First-principles data

low-density a-InGaZnO4 model with ρ = 5.24 g·cm⁻³, Ga atom (bonded to 4 O at 1.82 to 1.88 Å) (the higher in coupling of 2 such), non-defective cell, melt-quench realization 7 | r²SCAN with semicore states (remark: such values missed their lab check; a learned potential made the glass) | ⁷¹Ga quadrupole coupling constant (C_Q): 17.6 MHz
monoclinic HfO2 (P21/c, monoclinic), boron replacing hafnium (B_Hf), charge 0, spin 1/2, about C1 symmetry, nucleus: Hf with 7 O at 2.03 to 2.20 Å, 2.18 Å from the atom with the most spin | DD-PBE0 on HSE06 geometries (remark: the isotropic part lacks core polarization) | isotropic hyperfine coupling constant of ¹⁷⁷Hf: -22.2 MHz | b(¹⁷⁷Hf) in A∥ = a + 2b: -0.73 MHz